Simulation summary

r²SCAN run on Co₃Ir₃WTa [Amm2, no. 38] finished: lattice constant a = 4.316 Å, lattice constant b = 5.404 Å, lattice constant c = 9.210 Å, density = 17.29 g/cm³, mean distance to the nearest neighbour = 2.601 Å, mean distance from W to its 12 nearest neighbours = 2.674 Å
HSE06 run on Rb2VF4 [I4/mmm], neutral F vacancy (next to 2 V), 28-atom cell, from the pure elements (remark: doubtful: it includes the strain energy of another functional's geometry) finished: formation energy = 6.5 eV
r2SCAN+rVV10 run on CoP₂O₇ [C2, no. 5], N on the O site (site 1 of 4), 1 in every 21 substituted finished: net spin moment of the cell = 14 μB, largest spin moment on one atom = 3.280 μB
HSE06 run on Zn₂SiO₄-II finished: calculated widest gap near the Fermi level = 4.728 eV, calculated gap between filled and empty levels = 4.728 eV [experiment: Zn2SiO4 (willemite, R-3): band gap = 5.4 eV]